First-principles data

[r2SCAN+rVV10] CaPdF4 [I4/mcm]: magnetic moment per atom = 0.0 μB per atom
[r2SCAN+rVV10] In3AgP2Se2 [P-4m2, No. 115]: magnetic moment per atom = 0.0 μB per atom
[r²SCAN] AlIr4 [I4/m, No. 87]: magnetic moment per atom = 0.0 μB per atom
[r²SCAN] CuCeSi2 [Cmcm, No. 63]: magnetic moment per atom = 0.0 μB per atom
[r²SCAN] rock-salt CaTe [Fm-3m]: magnetic moment per atom = 0.0 μB per atom
[r²SCAN] NaInTe2 [Ibam]: magnetic moment per atom = 0.0 μB per atom
[r²SCAN] Ti3PtC [Imma]: magnetic moment per atom = 0.0 μB per atom
[r2SCAN+rVV10] Sn5La2 [Cmmm, No. 65]: magnetic moment per atom = 0.0 μB per atom
[rev-vdW-DF2] PrSiI [P-3m1, No. 164] (remark: 4f moments left out): magnetic moment per atom = 0.0 μB per atom
[r²SCAN] Y3C2 [P-3m1]: magnetic moment per atom = 0.0 μB per atom
[r2SCAN+rVV10] AgGa3P2Te2 [P-4m2]: magnetic moment per atom = 0.0 μB per atom
[r²SCAN] ZrSc5N6 [C2/m, No. 12]: magnetic moment per atom = 0.0 μB per atom
[HSE06] InBiSeS2 [Pnma, No. 62]: magnetic moment per atom = 0.0 μB per atom
[r²SCAN] Ag8MnHf4O32P7 [P1, No. 1] (remark: the magnetic order is undecided): magnetic moment per atom = 0.0 μB per atom
[r²SCAN] Y7Pt2Se2 [Imm2]: magnetic moment per atom = 0.0 μB per atom
[r²SCAN] Ti6CN2 [P4_2/mnm, No. 136]: magnetic moment per atom = 0.0 μB per atom